According to r²SCAN, a Si dangling bond (backed by one Ge, one O and one Si) with added H near the interface of SiO2 on Si0.5Ge0.5(001) strained to Si (Si₀.₅Ge₀.₅ side of interface 2, d = 0.7 Å) (remark: one site in one model; a lower structure may be missing; the same calculation in HSE06 missed its lab check) has a H passivation (binding) energy vs. interstitial H at 8.4 Å depth in Si₀.₅Ge₀.₅, E_F − E_VBM = 0 in Si₀.₅Ge₀.₅, positive if bound of 2.50 eV, a dissociation energy to interstitial H 8.4 Å inside the Si₀.₅Ge₀.₅, Fermi level at the middle of the Si₀.₅Ge₀.₅ band gap of 2.38 eV and an E_bind(H) w.r.t. H_i 8.4 Å into Si₀.₅Ge₀.₅, positive if bound, E_F at CBM(Si₀.₅Ge₀.₅) of 2.17 eV.